First-principles data

With GGA-PBEsol, we obtain for TiMnIrSn in F$\bar{4}$3m (remark: without LO-TO splitting) a highest phonon wavenumber at q = 0 (without LO–TO splitting) of 239 cm^-1.